r2SCAN meta-GGA run on sodium copper protactinium selenide NaCuPaSe3 [#63] finished: electron effective mass along the a axis = 2.6 mₑ, electron effective mass along the b axis = 9.7 mₑ, c-axis electron effective mass = 13 mₑ
r2SCAN meta-GGA run on TlPbRhF6 [P-31c] finished: electron mass m* in the basal (ab) plane = 3.3 mₑ, c-axis electron effective mass = 4.5 mₑ
r²SCAN+rVV10 run on CsRbAs2S4 [#5] finished: electron effective mass along the b axis = 0.58 mₑ, electron effective mass along the a axis = 0.61 mₑ, effective mass of electrons along the ab-plane normal = 4.1 mₑ
r²SCAN+rVV10 run on C9H18N2O4 [#4] finished: electron effective mass along the a axis = 2.0 mₑ, electron effective mass along the b axis = 6.7 mₑ
r²SCAN+U run on Cr3Ti3Nb2O16 [P1] finished: effective mass mn* for electrons 10° away from the a axis = 2.1 mₑ, me* at 10° from the (010) plane normal = 20 mₑ
r²SCAN+U+rVV10 run on nickel(II) hexafluoroantimonate [#2] finished: me* at 15° from the (010) plane normal = 0.70 mₑ, effective mass mn* for electrons 24° away from [10−1] = 0.75 mₑ, effective mass mn* for electrons 13° away from [101] = 0.78 mₑ
r2SCAN meta-GGA run on Ba2Ag8S7 [Pmn21] finished: electron effective mass along the a axis = 0.43 mₑ, c-axis electron effective mass = 0.53 mₑ, electron effective mass along the b axis = 0.53 mₑ
r2SCAN meta-GGA run on barium palladium fluoride BaPd2F6 [#139] finished: electron mass m* in the basal (ab) plane = 1.2 mₑ
r²SCAN+rVV10 run on thallium holmium thulium selenide Tl3Ho2TmSe6 [#12] finished: electron effective mass along a direction 3° from the reciprocal axis c* = 0.81 mₑ, me* perpendicular to that axis = 0.82 mₑ
r2SCAN meta-GGA run on Bi2GaTaO7 [Imma] finished: c-axis electron effective mass = 0.43 mₑ, electron effective mass along the a axis = 0.60 mₑ, electron effective mass along the b axis = 0.71 mₑ
r2SCAN meta-GGA run on BaCu3V2O8(OH)2 [#12] finished: electron effective mass along the b axis = 6.5 mₑ
r²SCAN+U run on La2ZnNiO6 [C2/m] finished: electron effective mass along the b axis = 0.72 mₑ, me* at 3° from c = 0.89 mₑ, electron effective mass at 3° from the normal to the bc plane = 1.4 mₑ